Calculated properties

We ran CAM-B3LYP on CdHgZn2Te4 (Pm) and found that its calculated E_g^dir is 3.730 eV.

We ran r2SCAN+D3(BJ)+SOC on Au5Zn3 (P4/mmm, tetragonal) and found that its cell volume per atom is 15.7 Å3/atom.

We ran WC on Mn5Ge (R32, rhombohedral) (remark: not the ground state) and found that its average DOS within approximately ±0.2 eV of the Fermi level is 1.428 states/eV per atom, its spin polarization near the Fermi level is 17.95 % and its max. atomic spin moment m_s is 0.676 μ_B.

When MgGa6Al (P4/mmm) is calculated with HSEsol, the cell volume per atom is 17.3 Å3/atom.

When ordered AsSbS1.5Te1.5 (P2/m, monoclinic) is calculated with BEEF-vdW, the cell volume per atom is 28.1 Å3/atom.

When K2GeBr4 (I4/mmm, tetragonal) is calculated with PET-MAD-S 1.6 (machine-learned potential) (remark: without LO-TO splitting), the highest-frequency Γ mode without LO–TO splitting is 131 cm^-1.

We ran PET-MAD-S 1.6 (machine-learned potential) on YZnSn2 (P4/nmm, tetragonal) ([100] axis strained uniaxially by +2.4%) and found that its cell volume per atom is 23.5 Å3/atom.

We ran DFT (PBEsol) on V6ON5 (I4/mmm) (on the lattice of Nb6ON5) and found that its net magnetic moment μ is 0.13 μB per atom.